DFT results

According to vdW-DF-C09, the (0001) surface of Ti6Al2O (space group No. 164) (13.9 Å thick film) has a calculated energy band gap of 0.0 eV.